Computed values

When F on O's site next to a vacancy of O in alpha-Al2O3 (R-3c) (net spin 0 μB at charge +3 and 1 μB at charge +2, in a metastable form at charge +2) is calculated with DFT-r2SCAN (remark: the pair isn't bound at some charges; such energies were too low in their lab check), the vertical emission energy if radiative (electron capture at charge +3) is 2.65 eV, the vertical photoionization energy (electron release from charge +2) is 6.02 eV, the vertical emission energy if radiative (hole capture at charge +2) is 1.13 eV and the vertical photoionization energy (hole release from charge +3) is 4.50 eV. We ran DFT-HSE06 on a defect pair of a B substitutional on Ga and an As vacancy defect in zinc-blende GaAs (μ_tot(q = +1) = 0 μB, μ_tot(q = 0) = 1 μB, q = 0 in a metastable atomic configuration) (remark: such energies were too low in their lab check) and found that its vertical emission energy if radiative (electron capture at charge +1) is 0.20 eV, its vertical photoionization energy (electron release from charge 0) is 0.53 eV, its vertical emission energy if radiative (hole capture at charge 0) is 0.82 eV and its vertical photoionization energy (hole release from charge +1) is 1.15 eV. We ran DFT-HSE06 on Y on Hf's site next to a vacancy of O in monoclinic HfO2 (P21/c) (on the O site with 3 Hf neighbours at a mean 2.08 Å, net spin 0 μB at charge +1 and 1 μB at charge 0, in a metastable form at charge 0) (remark: such energies were too low in their lab check) and found that its vertical emission energy if radiative (electron capture at charge +1) is 0.48 eV and its vertical photoionization energy (electron release from charge 0) is 3.09 eV. We ran DFT-HSE06 on Mg on In's site in bixbyite In2O3 (Ia-3) (on the In site with 6 O neighbours at a mean 2.19 Å, net spin 1 μB at charge 0 and 0 μB at charge -1, in a metastable form at charge -1) (remark: the same atoms are lower as another defect; such energies were too low in their lab check) and found that its vertical emission energy if radiative (electron capture at charge 0) is 0.38 eV. We ran HISS on a H interstitial in h-BN (No. 194) (spin state with total moment 1 μB for defect charge 0 and 0 μB for defect charge -1) (remark: one charge is never the lowest (negative U); such values missed their lab check) and found that its vertical emission energy if radiative (electron capture at charge 0) is 2.03 eV, its vertical photoionization energy (electron release from charge -1) is 4.39 eV, its vertical emission energy if radiative (hole capture at charge -1) is 1.86 eV and its vertical photoionization energy (hole release from charge 0) is 4.23 eV. When a defect pair of a Sc substitutional on Hf and an O vacancy defect in ordered Hf0.5Zr0.5O2 (No. 7) (O site, 2 Hf + 2 Zr neighbours at a mean 2.19 Å, net moment 0 μB at charge -1 and 1 μB at charge -2) is calculated with DD-r2SCAN (remark: the pair isn't bound at some charges; the host also self-traps holes; such values missed their lab check), the vertical emission energy if radiative (hole capture at charge -2) is 4.86 eV. When a defect pair of substitutional Au and substitutional Ge in Si-I (μ_tot(q = 0) = 3 μB, μ_tot(q = -1) = 2 μB, q = -1 in a metastable atomic configuration) is calculated with HISS (remark: the spin is unsure; the pair isn't bound at some charges; such values missed their lab check), the vertical emission energy if radiative (electron capture at charge 0) is 0.31 eV, the vertical photoionization energy (electron release from charge -1) is 0.65 eV, the vertical emission energy if radiative (hole capture at charge -1) is 0.77 eV and the vertical photoionization energy (hole release from charge 0) is 1.11 eV. When an Al substitutional on C in 4H-SiC (hexagonal C site, spin moment 1 μB in charge state 0 and 0 μB in charge state -1, metastable in charge state -1) is calculated with HISS (remark: the same atoms are lower as another defect; such values missed their lab check), the vertical emission energy if radiative (electron capture at charge 0) is 1.13 eV, the vertical photoionization energy (electron release from charge -1) is 1.95 eV, the vertical emission energy if radiative (hole capture at charge -1) is 1.73 eV and the vertical photoionization energy (hole release from charge 0) is 2.55 eV. We ran DD-r2SCAN on Ti on Si's site next to a vacancy of N in β-Si3N4 (P63/m) (on the N site with 3 Si neighbours at a mean 1.74 Å, net spin 0 μB at charge -1 and 1 μB at charge -2, in a metastable form at charge -1) (remark: such values missed their lab check) and found that its vertical emission energy if radiative (electron capture at charge -1) is 2.08 eV, its vertical photoionization energy (electron release from charge -2) is 3.35 eV, its vertical emission energy if radiative (hole capture at charge -2) is 3.60 eV and its vertical photoionization energy (hole release from charge -1) is 4.87 eV. When substitutional Ag in C (No. 227) (spin state with total moment 2 μB for defect charge -1 and 1 μB for defect charge -2) is calculated with HISS (remark: the spin is unsure; such values missed their lab check), the vertical emission energy if radiative (electron capture at charge -1) is 1.07 eV, the vertical photoionization energy (electron release from charge -2) is 1.33 eV, the vertical emission energy if radiative (hole capture at charge -2) is 4.69 eV and the vertical photoionization energy (hole release from charge -1) is 4.95 eV. We ran HISS on a defect pair of a F substitutional on O and a H interstitial in quartz (SiO2) (No. 154) (spin state with total moment 1 μB for defect charge +1 and 0 μB for defect charge 0) (remark: one charge is never the lowest (negative U); such values missed their lab check) and found that its vertical emission energy if radiative (electron capture at charge +1) is 2.62 eV and its vertical photoionization energy (hole release from charge +1) is 6.35 eV.